| formula | symmetry | system | theory | remark | result | experiment |
|---|---|---|---|---|---|---|
| LaHfSbO6 | P312, #149 | - | r2SCAN | doubtful | directionally averaged hole effective mass (harmonic mean) 3.427 m0 | - |
| WSe2 | P-6m2 | at 8 GPa | DD-r2SCANH | - | theoretical smallest direct gap 2.409 eV | WSe2 (2H, P63/mmc) at ambient pressure: smallest direct gap 1.78 eV (single crystal, 117 K, A exciton series limit, n = 2 to 5, thickness above 200 nm, exciton absorption series) |
| PuCoC2 | Amm2 | - | vdW-DF2 | - | net spin moment 1.23 μ_B/atom | - |
| Zr4Ti2BSb2 | Amm2, #38 | +2% (100) biaxial strain, out-of-plane dimension fixed | r2SCAN | - | theoretical E_gap 0.00 eV | - |
| EuZnSbF | P4/nmm, #129 | shear strain of +2.25% between the [001] and [100] directions | HSE06 | - | largest single-site spin moment (m_max) 6.719 μ_B | - |
| Cs2TiF2I4 | C2/m, #12 | - | r2SCAN | - | ρ_calc 3.989 g/cm^3; ⟨d_NN⟩ 2.552 Å; a-axis lattice constant 13.22 Å; cell parameter along the b axis 8.303 Å; unit-cell parameter c 8.069 Å; β angle of the conventional unit cell 126.2 ° | - |
| Sn3CdO4 | Amm2 | - | r2SCAN+rVV10 | - | mean density of states in a window of roughly ±0.2 eV centred on E_F 0.033 states/eV per atom | - |
| ScMnCl5 | C2/c | spins parallel | PBEsol | - | a-axis lattice constant 9.722 Å; cell parameter along the b axis 9.488 Å; unit-cell parameter c 9.575 Å; ρ_calc 2.408 g/cm^3; ⟨d_NN⟩ 2.364 Å | - |
| CO2 | P4_2/mnm, #136 | - | SCAN+rVV10 | - | structural energy difference relative to the Pnma form -4.88 meV per atom | - |
| MgSc2Fe | P4/mmm, #123 | - | HSE06 | - | lowest zone-centre optic mode frequency (negative when imaginary) 162.6 cm^-1 | - |
| SnNi2AuIn2 | Cmmm, #65 | - | LDA | doubtful: it includes the strain energy of another functional's geometry | formation energy from the elements -0.20 eV atom⁻¹ | - |
| Lu3Bi3Al2N | Fmm2, #42 | - | PBEsol | - | theoretical E_gap 0.00 eV | - |
| TaNi6Sb | P4/mmm, #123 | - | HSE06 | - | lowest zone-centre optic mode frequency (negative when imaginary) 106.2 cm^-1 | - |
| MgZn2Cl6 | C2/m, #12 | - | TASK | - | theoretical E_gap 6.34 eV | - |
| C10HgMn2O10 | P-1, #2 | +1.5% equibiaxial strain in (010) | HSE06 | - | theoretical E_gap 3.74 eV | - |
| Co2B | P63/mmc | - | r2SCAN+SOC | - | theoretical E_gap 0.00 eV | Co2B (I4/mcm): band gap 0 eV (a metal, no gap) |
| AgAlFBr3 | P1, #1 | - | SCAN+rVV10 | - | directionally averaged hole effective mass (harmonic mean) 1.796 m0 | - |
| CaYLi2In2 | P-3m1, #164 | - | PBEsol | - | mean density of states in a window of roughly ±0.2 eV centred on E_F 0.671 states/eV per atom | - |
| YIrP | P-6m2, #187 | - | r2SCAN | - | theoretical E_gap 0.00 eV | - |
| Zr3Pd4In2 | P-3m1, #164 | at p = 9 GPa | MS1 | - | theoretical E_gap 0.00 eV | - |
| CaLaAuCd | F-43m, #216 | constrained to the CaLaAuZn lattice | PBEsol | - | c44 31.74 GPa; Poisson's ratio (Voigt–Reuss–Hill average) 0.353; polycrystalline longitudinal elastic wave velocity v_l 3.580 km/s; polycrystalline shear wave velocity 1.706 km/s; Θ_D (elastic) 197.1 K | - |
| PdInSn | R3m | - | PBEsol | - | V/N 21.0 Å^3/atom | - |
| C2Cl4N3P | Cmcm, #63 | at p = 0.5 GPa | r2SCAN+D3(BJ) | - | directionally averaged hole effective mass (harmonic mean) 1.702 m0 | - |
| Ca2BiSbO6 | C2/m, #12 | - | LAK | doubtful | directionally averaged hole effective mass (harmonic mean) 1.333 m0 | - |